DFT results

ωB97M(2)//PBE0-D3(BJ) run on gas-phase reaction MgCp2(C2H4) → MgCp2 + C2H4 (remark: not checked against measurements; a ligand is only loosely held) finished: DH_298 (bond dissociation enthalpy) = 4.1 kJ mol⁻¹
rev-vdW-DF2 run on SiBrCl2 adsorbed on Si-terminated TiSi(210) (axes b < c < a) finished: smallest bond length between Si of the adsorbate and Ti of the surface = 2.49 Å, smallest bond length between Cl of the adsorbate and Ti of the surface = 2.52 Å, smallest bond length between Br of the adsorbate and Ti of the surface = 2.71 Å, longest Cl-Si bond length in the adsorbate = 2.28 Å, silicon–bromine bond length in the adsorbate = 2.48 Å
B2GP-PLYP-D3(BJ)//ωB97X-D3(BJ) run on the gas-phase ion-pair formation e⁻ + CH2FCHF → CH2FCH⁺ (rearranged) + F⁻ + e⁻, parent molecule: 1,2-difluoroethyl radical (remark: not checked against measurements) finished: reaction threshold energy from thermochemistry at 0 K = 8.72 eV
r2SCAN + defect scattering theory run on AlRh (Pm-3m), off-center C on the Rh site (remark: not checked against measurements; may not be converged with the cell's size) finished: Δρ0/c in the dilute limit = 36.6 μΩ cm per at.%
rev-vdW-DF2//r2SCAN+rVV10 run on F2 adsorbed on Si(111)-(1×1)-H with monolayer H termination of the top Si atoms, coverage 0.87 per nm², reacted: split into 2 × F (on Si), 1 F-F bond opened (remark: not checked against measurements) finished: adsorption energy with surface reaction, referenced to the gas-phase molecule (exothermic negative) = -6.92 eV
LDA run on wurtzite AlN with Mg on 12.5% of the cation sites and compensating vacancies on 4.17% of the N sites, stress-free, one quasi-random Al42Mg6N46 cell finished: static relative permittivity εr normal to c at constant strain = 8.51, static dielectric constant parallel to c at constant strain, ε∥^S = 10.28
B3LYP-D4/C-PCM run on third transition state in the aqueous cleavage of the Si-O bond of Si(CH2SiH3)(OH)2-OSiH3 (a cluster model of a low-k film or a silane's monolayer) by HF2⁻, 3 further explicit waters, etchant at 1 mol/L, associative path; at this point: Si-O breaks and H transfer finished: interatomic distance r(Si-O) for the bond to the departing group = 2.319 Å, abs(ν_imag) = 122 cm^-1
HSE06 run on trigonal FOY, Zr-on-Y substitution finished: nearest-neighbor Zr-O distance (charge state -2) = 2.19 Å, off-centre displacement of the Zr atom at charge -2 = 0.33 Å, nearest-neighbor Zr-O distance (charge state -3) = 2.08 Å, off-centre displacement of the Zr atom at charge -3 = 0.32 Å
r²SCAN run on chlorine at the Σ7 (21-30)[0001] symmetric tilt grain boundary in hcp ruthenium, Ru substitutional site, 0.4 Å off the boundary plane, 1 solute/0.61 nm² (remark: this method missed its lab check) finished: E_seg relative to a substitutional site in bulk Ru (negative if bound) = -2.16 eV
PBE0-D3(BJ)//ωB97X-D3(BJ) run on the gas-phase dissociation SnI → Sn + I (remark: not checked against measurements; an atom's spin-orbit lowering may be too small) finished: ΔE_diss(0 K) = 2.83 eV
r2SCAN molecular dynamics run on Si0.5Ge0.5(100)-(2×1):H surface with one H bonded to each dimer atom, recoil ejection of SiH from the surface, COM kick to SiH along the outward normal, E_recoil = 8.318 eV, 3 Si-Ge bonds to slab, group's Si at depth 1.47 Å from topmost atom, A_cell = 1.22 nm², T = 0 K, one run finished: magnetic moment enclosed by the atom-centred spheres of the SiH at a simulation time of 7.36 fs = 0.00 μB, magnetic moment enclosed by the atom-centred spheres of the SiH at a simulation time of 15.29 fs = 0.00 μB, magnetic moment enclosed by the atom-centred spheres of the SiH at a simulation time of 24.3 fs = 0.01 μB, magnetic moment enclosed by the atom-centred spheres of the SiH at a simulation time of 35.74 fs = 0.01 μB, magnetic moment enclosed by the atom-centred spheres of the SiH at a simulation time of 50.16 fs = 0.01 μB, magnetic moment enclosed by the atom-centred spheres of the SiH at a simulation time of 68.51 fs = 0.13 μB
LDA on r2SCAN+rVV10 geometries run on substrate-free ZrO2 film 8 cation layers thick, cut parallel to the (-101) plane of the monoclinic P21/c crystal, uncapped, biaxial strain: +1.5% (remark: not checked against measurements) finished: surface energy (mean of both faces, relative to the equally strained crystal) = 1.42 J/m², ΔE vs. unstrained bulk m-phase (P21/c) = 446.3 meV per cation, energy of the equally strained parent crystal relative to the unstrained bulk monoclinic (P21/c) phase = 41.5 meV per cation, absolute value of the vacuum-level discontinuity across the film = 0.00 eV
ωB97M-V//ωB97X-D3(BJ) run on gaseous Ti(NH2)4, name: tetraamidotitanium finished: energy change on structural relaxation of the cation after vertical ionization = -0.89 eV
HISS run on near-interface Si vacancy in a pseudomorphic Si0.75Ge0.25/Si(001) heterostructure, 4.8 Å into the Si0.75Ge0.25 from interface 1, at a site bonded to 4 Si, Fermi level at the VBM of Si0.75Ge0.25, against Si (remark: one site in one model; includes a wider rearrangement of the stack; not checked against measurements) finished: defect formation energy in charge state 0 = 4.31 eV, defect formation energy in charge state -2 = 5.95 eV
HSE06 run on H_i point defect near the interface of a-HfO2 on a-In2O3, depth of 0.5 Å in amorphous HfO2 from interface 2, 1 O neighbor(s) in charge state +1, 2 In neighbor(s) in charge state -1 (remark: one site in one model; its depth differs with its charge; this method missed its lab check) finished: defect effective U parameter centered on charge state 0 = -3.99 eV
RPBE on r2SCAN geometries run on HfN (Fm-3m), Si_i diffusion (remark: not checked against measurements) finished: 3D migration barrier = 3.05 eV, solution energy at the highest saddle point, relative to bulk Si = 9.94 eV, E_int − E_min, with E_int for the true interstitial and E_min for the lowest-energy form, on a host site = 3.03 eV, activation energy for migration as a true interstitial, with no stop on a host atom's site = 0.82 eV